DFT results

non-crystalline Al2O3 carrying 7.2 fluorine atoms per nm² of surface, O atom (bonded to C) of intact adsorbed CoCp(CO)2, surface coverage 0.90 nm⁻² | r²SCAN ΔSCF on r²SCAN+rVV10 geometries (remark: not checked against measurements; one small patch, and a learned potential made the glass; the surface is metastable, as it has a lower form; a bond of the surface opens) | core-level O 1s binding-energy shift (relative to O bonded to C in gaseous CoCp(CO)2): 0.66 eV | initial-state part of the O 1s shift (relative to O bonded to C in gaseous CoCp(CO)2): 1.37 eV | final-state (screening) part of the O 1s shift (relative to O bonded to C in gaseous CoCp(CO)2): -0.71 eV
free-standing (011) slab of polar orthorhombic (Pca21) HfO2 with 8 cation layers, bulk P along [001], H2O surface density of 1 per 37 Å² on each of the two faces | r²SCAN+rVV10 (remark: not checked against measurements) | effective coordination number in cation layer 7 (counted from the polarization's positive face): 6.4 | effective coordination number in cation layer 8 (counted from the polarization's positive face): 5.7
Bi at the fcc Cu Σ17(410)[001] symmetric tilt grain boundary, 0.79 nm² per solute atom | DFT-r2SCAN (remark: not checked against measurements) | free-surface segregation energy from a substitutional site in bulk Cu (negative if bound) (solute left where the cleavage finds it): -2.82 eV
vacuum-separated Hf0.5Zr0.5O2 (010) slab containing 6 cation layers and constructed from the monoclinic structure (space group P21/c), Hf/Zr alternating plane by plane, ε_xx = ε_yy = -1.5%, unpassivated | r²SCAN+rVV10 (remark: not checked against measurements; the k-mesh can miss a band edge) | ionisation energy (face with the higher vacuum level): 8.36 eV | ionisation energy (face with the lower vacuum level): 8.34 eV | electron affinity (face with the higher vacuum level): 4.22 eV | electron affinity (face with the lower vacuum level): 4.19 eV | calculated band gap (counting any surface states): 4.14 eV
amorphous In-Ga-Zn oxide (In:Ga:Zn = 4:2:3), Ga atom (neighbours O at 1.82, 1.85 and 1.92 Å; H at 1.60 Å; nearest metal Zn at 2.84 Å; 1.6 Å from the defect) at an O vacancy holding one H (charge -1; as H on metal; the missing O was bonded to 1 In, 1 Ga and 2 Zn; nearest metals Ga at 1.7 Å, Zn at 2.1 Å, In at 2.5 Å, Zn at 2.9 Å and Zn at 3.5 Å) | HSE06 on r²SCAN geometries (remark: such values missed their lab check; a learned potential made the glass; it may ionize in a larger cell; metals trap two of the electrons, and in HSE06 such forms are almost never as stable as charge +1) | quadrupole coupling C_Q of ⁷¹Ga: 23.2 MHz | field-gradient asymmetry η: 0.66
ring-C6 adsorbed on Si-terminated NiSi2(111), ring-C6: a ring of bare carbon atoms | rev-vdW-DF2 (remark: the surface itself rearranges) | net Bader charge on the adsorbate: -2.78 e | work function change on adsorption (one adsorbate per 1.15 nm²): 0.24 eV | highest harmonic wavenumber of the adsorbate: 1769 cm-1
cubic titanium monocarbide (TiC) (Fm-3m, no. 225), point defect Co(C) | DFT-r2SCAN (remark: not checked against measurements) | solution energy (against bulk Co and diamond): 4.32 eV
gaseous SiF3(OSiMe3)⁻, doublet, anion of: trifluoro(trimethylsiloxy)silane | ωB97X-D3(BJ) (remark: the ion is at best metastable) | Hirshfeld charge on the central Si atom: 0.24 e | least positive Hirshfeld charge on one F atom: -0.31 e | most positive Hirshfeld charge on one F atom: -0.27 e | Hirshfeld charge on the trimethylsiloxo ligand: -0.38 e | Hirshfeld spin population on the central Si atom: 0.70 | lowest Hirshfeld spin population on one F atom: 0.03
L12 Ni3Ge (Pm-3m), r2SCAN structure | DFT-HSE06 | ballistic conductance per area (across the (001) plane): 0.206 ×10¹⁵ S/m² | ballistic conductance per area (across the (110) plane): 0.217 ×10¹⁵ S/m² | ballistic conductance per area (across the (111) plane): 0.215 ×10¹⁵ S/m²
α-cristobalite SiO2(101) surface with 4.9 single silanol groups per nm², band of the O-H stretch of weakly hydrogen-bonded OH bonded to Si (the lower in wavenumber of 2 such; one mode per cell) at the reacting site after the step O-H* + HfCl4 → O-HfCl3* + HCl, 1.6 nm² surface cell | DFT-PBEsol (remark: the product may have lower forms) | mean length of the stretching bonds: 0.985 Å
splitting of chemisorbed Ru(CO) into a ruthenium adatom and adsorbed CO on Ru(10-11) | RPBE//rev-vdW-DF2 | activation barrier from the adsorbed reactant: 0.04 eV
S substituting for Si at the metastable form of the coincidence interface of C54 TiSi2(001) with N-terminated TiN(111), substituting on the most compressed Si site, one solute atom per 1.38 nm², matched at 7:19 surface cells, rotated by 4.2°, TiN strained by -3.1% and -3.6%, with a the shortest axis and c the longest | DFT-r2SCAN (remark: not checked against measurements; an idealized interface, with no sites tried inside the TiN; the clean interface may be only metastable; the solute relaxes over 1 Å off that site) | segregation energy from a substitutional site in bulk TiSi2 (negative if bound): 0.87 eV
tetragonal ZrO2 (P42/nmc) containing 12.5 at.% Ge (cation basis) aggregated on adjacent cation sites, Zr28Ge4O64 cell at its equilibrium lattice parameters | DFT-HSE06 (remark: not checked against measurements) | calculated band gap (counting any defect levels): 5.37 eV
gaseous AsHI, name: hydridoiodoarsenic | PBE0-D3(BJ)//ωB97X-D3(BJ) (remark: not checked against measurements; probably a little low, as the bonds to iodine come out too short) | vertical electron affinity: 1.52 eV | anion vertical detachment energy: 1.66 eV
otherwise clean Si(001)-2×1, strained by −1.5% in its plane, reaction PH2* → PH* + H* (decomposition of an adsorbed fragment; the group's H moves to a surface Si atom that is two bonds from its site, and its P atom bonds to a surface Si atom that is two bonds from its site) at the two atoms of one dimer (Si-PH2 and Si-H), 2.29 nm² cell | r²SCAN+rVV10 (remark: this method missed its lab check on barriers; a bare dimer is flat rather than buckled in some state) | activation barrier: 0.86 eV | reverse barrier: 1.26 eV
H atom transfer from adsorbed CH3OH to the Al-terminated Al3Ti(110) surface, leaving CH3O* | RPBE//rev-vdW-DF2 (remark: not checked against measurements) | reaction energy (each species adsorbed separately): -0.66 eV